At the LDA level, the point defect V$_\text{Ge}^{0}$ in Rh$_{2}$CuGe in No. 225 (pure-element reservoirs, 32-atom supercell) (remark: doubtful: it includes the strain energy of another functional's geometry) shows a defect formation energy of 4.22 eV. At the optPBE-vdW level, Hf$_{4}$TeS$_{3}$H$_{4}$Br$_{4}$ in No. 160 shows a hole mass (harmonic mean over directions) of 0.801 m_e and an energy of mixing from HfSHBr and HfTeHBr in the R3m structure of 3.571 meV/atom. At the rMS-RPBEl level, Cd substituting for Ca in CaRhGe3 in I4mm (1 in 5) shows a density of states within about 0.4 eV of the Fermi level of 0.367 states/eV per atom. At the r2SCAN level, Ir$_{3}$Fe$_{2}$Ni$_{2}$ in No. 63 (remark: doubtful) shows a volume of 12.7 Å³/atom. According to PBEsol, the point defect Ge$_\text{Ga}$ (site 1 of 2) in Mn$_{5}$ZnGa$_{4}$ in No. 123 (doped with 25% germanium) has a lattice constant a of 2.687 Å, a lattice constant c of 17.62 Å, a mean distance from the doped site to its 12 nearest neighbours of 2.609 Å and a change in volume per atom of 0.191 %. At the r2SCAN level, the (110) surface of YScAuAg in No. 216 (4.9-Å-thick slab) shows a surface energy of 1.07 J/m2. At the r2SCAN level, Ti$_{2}$CoPd in No. 65 shows an elastic Debye temperature of 354.8 K. At the PBEsol level, the (11-20) surface of RuTlF$_{6}$ in No. 166 (7.7-Å-thick slab) shows an electron affinity of 6.77 eV. At the r2SCAN level, Sb substituting for Si (6-fold site) in Sn2GeSi3N8 in C2/m (1 in 6) shows a lattice constant a of 10.22 Å, a lattice constant b of 5.970 Å, a lattice constant c of 5.912 Å, a mean distance from the doped site to its 6 nearest neighbours of 2.149 Å and a change in volume per atom of 4.539 %. At the BEEF-vdW level, the (110) surface of Ti2TaFe in P4/mmm (6.3 Å film) shows a density of states within about 0.2 eV of the Fermi level of 0.916 states/eV per atom. At the PET-OMat-S (machine-learned potential) level, the (100) surface of Rh$_{3}$Cu in No. 139 (7.5-Å-thick slab) shows a surface energy of 2.08 J/m2. According to LDA, Zr4AsSeS4 in Cm has a computed band gap of 0.00 eV. At the r2SCAN level, the point defect Cu$_\text{i}^{0}$ in K$_{2}$CuPbN$_{6}$O$_{12}$ in No. 69 (periodic cell with 44 atoms) shows a net spin moment of the cell of 1 μB. According to r2SCAN, the point defect Sn$_\text{Ga}$ in La$_{5}$Ru$_{3}$Ga$_{2}$ in No. 199 (1 of 8 replaced) has a lattice constant a of 9.935 Å, a mean distance from the doped site to its 3 nearest neighbours of 2.781 Å and a change in volume per atom of 0.999 %. At the HSE06 level, an isolated sheet of SbSe$_{2}$ shows a computed gap between filled and empty levels of 0.000 eV. At the PBEsol level, the (100) surface of Cs2GeCl5Br in I4mm (11.0 Å film) shows an ionization energy of 6.72 eV. According to LAK, the (001) surface of Li$_{9}$BiSb$_{2}$ in No. 71 (20.8-Å-thick slab) has an electron affinity of 2.88 eV. At the BEEF-vdW level, the point defect Cd$_\text{Sn}$ (4-fold site) in Ba$_{2}$Pd$_{4}$Sn$_{3}$Bi in No. 115 (1 of 9 replaced) (remark: doubtful: it includes the strain energy of another functional's geometry) shows a substitution energy of 0.29 eV. At the PBEsol level, the point defect Na$_\text{Nb}$ (5-fold site) in Ba$_{2}$Nb$_{5}$O$_{9}$ in No. 123 (1 of 10 replaced) shows a substitution energy of 1.34 eV. At the HSE06 level, the (100) surface of NbW$_{2}$Mo$_{4}$ in No. 69 (6.3-Å-thick slab) shows a work function of 3.86 eV. At the HSE06 level, a (001)-oriented film of Y$_{3}$Ag$_{8}$ (parent-cubic {210} orientation, thickness of about 11 Å, with replacement of the outermost silver by lithium) shows a computed band gap of 0.00 eV. At the PBEsol level, Ta$_{5}$Pt in No. 12 shows an elastic Debye temperature of 279.6 K. According to r2SCAN, the (100) surface of SrMg2Zn2 in I4/mmm (13.3 Å film) has a mean distance to the nearest neighbour of 2.793 Å, a distance between the film's outermost nuclei of 10.88 Å and a shortest distance between two atoms of 2.490 Å. According to r²SCAN+D3(BJ), a sheet of HgPF6Br in P1 (1 layer) has an energy of formation of -2.22 eV/atom.